DFT results

* Si$_2$CGe (space group Pmm2), neutral vacant Si site (next to 2 C), 32-atom supercell, elemental reference states: r2SCAN meta-GGA (remark: doubtful: it includes the strain energy of another functional's geometry) defect formation enthalpy ΔH$_f$ 1.72 eV
* Zr$_2$Rh(101) surface (space group I4/mcm), 10.5-Å-thick slab: WC mean density of states in a window of roughly ±0.2 eV centred on E$_F$ 1.282 states/eV per atom
* WMoGeSi3 (space group P4mm): DFT (PBEsol) volume 13.7 Å³ per atom
* YSc2Ga2N5 (space group R-3m), Cd substituting for Ga, 1 in 6: DFT (PBEsol) cell parameter a 3.215 Å, c lattice constant 37.85 Å, average bond length at the dopant site (6 nearest neighbors) 2.326 Å, change in average atomic volume 2.221 %
* AlSc$_2$N$_3$(001) surface (space group I4/mmm), 19.6-Å-thick slab: DFT-LDA (remark: doubtful: it includes the strain energy of another functional's geometry) specific surface energy 1.25 J m-2
* Pb$_6$S$_5$Se (space group P-3m1), neutral vacant S site (site 3 of 3), 36-atom simulation cell: HSE06@PBE calculated widest gap in the density of states around E$_F$ 0.386 eV, calculated energy gap between occupied and unoccupied states 0.386 eV
* Pb$_2$SnSe$_2$Te(110) surface (space group I4/mmm), 6.1-Å-thick slab: MACE-MPA-0 (machine-learned potential) specific surface energy 0.10 J m-2
* t-hafnium oxide(100) surface, 5.4-Å-thick slab: PET-MAD-S 1.6 (machine-learned potential) specific surface energy 2.05 J m-2